Ca2Pb3V3O12F (P63/m, #176), no spin by r2SCAN -> density 5.77 g cm⁻³, cohesion energy 5.49 eV per atom
TiFeIrAl (F-43m, #216) by r2SCAN -> density 10.20 g cm⁻³, decomposition energy ΔEd (compound minus competing phases) -61 meV/atom, cohesion energy 5.81 eV per atom
Sr3As4 (Fdd2, #43) by r²SCAN+rVV10 -> density 4.72 g cm⁻³, decomposition energy ΔEd (compound minus competing phases) -11 meV/atom, cohesion energy 3.75 eV per atom
inverse perovskite Sr3PbO by r2SCAN -> density 5.85 g cm⁻³, decomposition energy ΔEd (compound minus competing phases) -46 meV/atom, cohesion energy 3.87 eV per atom
Pd16BBi7 (P1, #1) by r2SCAN -> density 11.98 g cm⁻³, decomposition energy ΔEd (compound minus competing phases) 62 meV/atom, cohesion energy 3.86 eV per atom, D(EF) 0.37 per eV per atom
ordered Ba2Sn0.5Ge0.5 (P21/m, #11) by r2SCAN -> density 4.90 g cm⁻³, decomposition energy ΔEd (compound minus competing phases) 4 meV/atom, cohesion energy 3.25 eV per atom
Ti2CuHg (P4/nmm) by r2SCAN -> density 9.06 g cm⁻³, decomposition energy ΔEd (compound minus competing phases) 31 meV/atom, cohesion energy 3.53 eV per atom, D(EF) 0.43 per eV per atom
BaPdPtTlIn (P4/nmm, #129) by r2SCAN -> density 9.93 g cm⁻³, cohesion energy 3.88 eV per atom, D(EF) 0.54 per eV per atom
Rh3Si (Pnma, #62), no spin by r2SCAN -> density 10.48 g cm⁻³, cohesion energy 5.76 eV per atom, D(EF) 0.527 per eV per atom
RbLa2Ti2TaO10 (P21/c, #14) by r2SCAN -> density 5.77 g cm⁻³, decomposition energy ΔEd (compound minus competing phases) 26 meV/atom, cohesion energy 6.77 eV per atom
InGaF6 (R-3) by r²SCAN+rVV10 -> density 4.98 g cm⁻³, decomposition energy ΔEd (compound minus competing phases) -3 meV/atom, cohesion energy 4.27 eV per atom
Mo5ReSbTe7 (P1, #1) by r2SCAN -> density 7.64 g cm⁻³, decomposition energy ΔEd (compound minus competing phases) 40 meV/atom, cohesion energy 4.09 eV per atom, D(EF) 0.18 per eV per atom
LiSr5GdMg5O12 (P-1, #2) by r2SCAN -> density 4.89 g cm⁻³, decomposition energy ΔEd (compound minus competing phases) 83 meV/atom, cohesion energy 5.29 eV per atom
Ba6Pt5Te11 (C2/m, #12) by r2SCAN -> density 7.05 g cm⁻³, decomposition energy ΔEd (compound minus competing phases) 61 meV/atom, cohesion energy 4.25 eV per atom, D(EF) 0.28 per eV per atom
Cu2Zn2Ge (P-3m1, #164) by PBEsol -> density 7.70 g cm⁻³, decomposition energy ΔEd (compound minus competing phases) 86 meV/atom, D(EF) 0.25 per eV per atom
ZrFe4Al8 (I4/mmm, #139) by r2SCAN -> density 4.81 g cm⁻³, decomposition energy ΔEd (compound minus competing phases) -30 meV/atom, cohesion energy 4.46 eV per atom, D(EF) 0.42 per eV per atom
KLa2Sb3O11 (Pn-3, #201) by r2SCAN -> density 6.28 g cm⁻³, cohesion energy 5.08 eV per atom
MgAl2Si10O24 (P1, #1) by PBEsol -> density 1.53 g cm⁻³, decomposition energy ΔEd (compound minus competing phases) 81 meV/atom
CsLaTaNbO7 (Cm, #8) by r2SCAN -> density 6.33 g cm⁻³, cohesion energy 6.70 eV per atom
La2Sc5Zr3C2N8 (Cm, #8) by r2SCAN -> density 5.63 g cm⁻³, D(EF) 0.12 per eV per atom
Mg2Al2Se5 (C2) by r²SCAN+rVV10 -> density 3.61 g cm⁻³, decomposition energy ΔEd (compound minus competing phases) 22 meV/atom, cohesion energy 3.94 eV per atom
TiAg3 (P63/mmc, #194) by OFR2 -> density 9.23 g cm⁻³, D(EF) 0.53 per eV per atom
Y2V2Si3O12 (C2/c, #15) by r²SCAN+U+rVV10 -> density 3.95 g cm⁻³, decomposition energy ΔEd (compound minus competing phases) 98 meV/atom
Bi3Mn2SbSeS7 (Cm) by r²SCAN+rVV10 -> density 5.83 g cm⁻³, decomposition energy ΔEd (compound minus competing phases) 9 meV/atom, cohesion energy 3.58 eV per atom
Rh2SnAs (P21/m) by r²SCAN+rVV10 -> density 9.82 g cm⁻³, decomposition energy ΔEd (compound minus competing phases) 33 meV/atom, cohesion energy 5.11 eV per atom, D(EF) 0.18 per eV per atom
Mg2Ti3O8 (P63mc, #186) by r2SCAN -> density 3.76 g cm⁻³, decomposition energy ΔEd (compound minus competing phases) 48 meV/atom, cohesion energy 6.31 eV per atom
NaY3CuAu3Si4 (P63/mmc, #194) by PBEsol -> density 7.41 g cm⁻³, decomposition energy ΔEd (compound minus competing phases) 95 meV/atom, D(EF) 0.40 per eV per atom
MAX-phase niobium germanium carbide by r2SCAN -> density 7.82 g cm⁻³, decomposition energy ΔEd (compound minus competing phases) -5 meV/atom, cohesion energy 6.69 eV per atom, D(EF) 0.33 per eV per atom [measured: density = 7.7 g/cm³ (theoretical density from lattice parameters)]
BaPdCl6 (R-3, #148) by r2SCAN -> density 3.77 g cm⁻³, decomposition energy ΔEd (compound minus competing phases) 36 meV/atom, cohesion energy 3.18 eV per atom
ruthenium tetroxide (C2/c, #15) by r²SCAN+U -> density 3.51 g cm⁻³, decomposition energy ΔEd (compound minus competing phases) 205 meV/atom [measured: density = 3.29 g/cm³ (monoclinic, 298 K)]
Hf2Zr3TaC3N3 (P2/m, #10) by PBEsol -> density 10.44 g cm⁻³, decomposition energy ΔEd (compound minus competing phases) 23 meV/atom, D(EF) 0.27 per eV per atom
Y3IrGe2 (Pnma, #62) by r2SCAN -> density 7.21 g cm⁻³, decomposition energy ΔEd (compound minus competing phases) 16 meV/atom, cohesion energy 5.52 eV per atom, D(EF) 0.41 per eV per atom